Simulation summary

rutile-structured TiO2 with 4 aluminum substituted for titanium and 2 missing oxygen atoms per 8 formula units, lowest arrangement found, stress-free, space group P1, the ideal rutile cell's axes a ≤ b, single domain at 0 K and fixed strain by LDA (remark: the same calculation in r2SCAN+rVV10 missed its lab check; the rutile cell is probably only metastable; undoped rutile TiO2 comes out much too soft) → mean static permittivity 23.5, static permittivity along a 25.2, static permittivity along b 26.4, static permittivity along c 18.8
aluminum-doped Hf0.5Zr0.5O2, monoclinic P21/c polymorph, 12.5% cation-site substitution, 3.12% of O sites vacant as compensation, stress-free, one quasi-random Hf14Zr14Al4O62 cell by r2SCAN → mean static permittivity (at fixed strain) 18.9, lowest principal static permittivity (at fixed strain) 16.0, middle principal static permittivity (at fixed strain) 19.6, highest principal static permittivity (at fixed strain) 21.0
polar orthorhombic (Pca21) HfO2 with Y on 6.25% of the cation sites and compensating vacancies on 1.56% of the O sites, stress-free, one quasi-random Hf30Y2O63 cell by r2SCAN+rVV10 → mean static permittivity (at fixed strain) 21.0, static permittivity along the long axis a (at fixed strain) 18.6, static permittivity along b (at fixed strain) 22.3, static permittivity along the polar axis c (at fixed strain) 22.1
P21/c phase of Hf0.5Zr0.5O2, clamped to the polar phase's (001) plane at +3% biaxial strain, in its own lowest orientation, one quasi-random Hf16Zr16O64 cell by r2SCAN+rVV10 (remark: not checked against measurements) → mean static permittivity (at fixed strain) 18.8, static permittivity normal to the film (at fixed strain, with its long axis in the film's plane and its twofold axis in the film's plane) 20.9, mean optical permittivity 4.71, lowest principal static permittivity (at fixed strain) 15.9, middle principal static permittivity (at fixed strain) 19.6, highest principal static permittivity (at fixed strain) 21.0
polar orthorhombic (Pca21) ZrO2 with La on 6.25% of the cation sites and compensating vacancies on 1.56% of the O sites, (001) film at +3% biaxial strain, one quasi-random Zr30La2O63 cell by r2SCAN+rVV10 (remark: not checked against measurements) → mean static permittivity (at fixed strain) 30.6, static permittivity normal to the film (at fixed strain) 32.9, mean optical permittivity 4.97, static permittivity along the long axis a (at fixed strain) 23.2, static permittivity along b (at fixed strain) 35.7, static permittivity along the polar axis c (at fixed strain) 32.9
La-doped tetragonal (P42/nmc) HfO2 with La on 6.25% of cation sites and compensating vacancies on 1.56% of O sites, clamped to the polar phase's (111) plane at -2% biaxial strain, in its own lowest orientation, one quasi-random Hf30La2O63 cell by PBEsol (remark: the same calculation in r2SCAN+rVV10 missed its lab check; the tetragonal cell is distorted, and is tetragonal only on average) → mean static permittivity (at fixed strain) 34.0, static permittivity normal to the film (at fixed strain, with its fourfold axis at about 55° to the film's normal) 44.1, lowest principal static permittivity (at fixed strain) 25.0, middle principal static permittivity (at fixed strain) 27.1, highest principal static permittivity (at fixed strain) 50.0
perovskite SrTiO3 with 1 Al and 1 Ta both substituting for Ti per 8 formula units, lowest arrangement found, stress-free, space group Pm, pseudocubic axes a ≤ b ≤ c, single domain at 0 K and fixed strain by PBEsol (remark: the same calculation in r2SCAN+rVV10 missed its lab check; a very soft mode makes the permittivity uncertain along one axis; functionals disagree over twofold along one direction; the cell is polar, so this may be a frozen ferroelectric's response; omits the quantum motion that keeps real SrTiO3 non-polar) → mean static permittivity 228, static permittivity along a 96.9, static permittivity along b 96.0, static permittivity along c 490
tetragonal (P42/nmc) ZrO2 with La on 6.25% of the cation sites, Ti on 3.12% of the cation sites and compensating vacancies on 1.56% of the O sites, stress-free, one quasi-random Zr29La2TiO63 cell by HSE06 (remark: the same calculation in r2SCAN+rVV10 missed its lab check; the tetragonal cell is distorted, and is tetragonal only on average) → mean static permittivity (at fixed strain) 41.5, lowest principal static permittivity (at fixed strain) 23.0, middle principal static permittivity (at fixed strain) 46.6, highest principal static permittivity (at fixed strain) 55.0
rocksalt MgO/CaO (110) superlattice, 3 and 1 cation planes in turn, stress-free, space group Pmmm, pseudocubic axes a ≤ b, single domain at 0 K and fixed strain by LDA (remark: not checked against measurements; r2SCAN+rVV10 misses the rise in permittivity seen in real (Be,Mg)O films) → mean static permittivity 15.0, static permittivity normal to the layers 12.4, static permittivity along a 14.0, static permittivity along b 14.0, static permittivity along c 17.1
Ba-doped tetragonal (P42/nmc) ZrO2 with Ba on 6.25% of cation sites and compensating vacancies on 3.12% of O sites, stress-free, one quasi-random Zr30Ba2O62 cell by r2SCAN (remark: the same calculation in r2SCAN+rVV10 missed its lab check; the tetragonal cell is distorted, and is tetragonal only on average) → mean static permittivity (at fixed strain) 38.6, lowest principal static permittivity (at fixed strain) 26.3, middle principal static permittivity (at fixed strain) 41.6, highest principal static permittivity (at fixed strain) 47.9
polar orthorhombic (space group No. 29) HfO2 with Sn on 3.12% of cation sites and uncompensated V_O on 1.56% of the O sublattice, stress-free, one quasi-random Hf31SnO63 cell by r2SCAN+rVV10 (remark: not checked against measurements) → mean static permittivity (at fixed strain) 21.5, mean optical permittivity 4.83, static permittivity along the long axis a (at fixed strain) 19.3, static permittivity along b (at fixed strain) 23.0, static permittivity along the polar axis c (at fixed strain) 22.3
perovskite SrHfO3, (001) film at +1% biaxial strain, space group Pnma, pseudocubic axes a ≤ b, single domain at 0 K and fixed strain by PBEsol (remark: not checked against measurements) → mean static permittivity 32.3, static permittivity normal to the film 29.6, static permittivity along a 33.7, static permittivity along b 33.7, static permittivity along c 29.6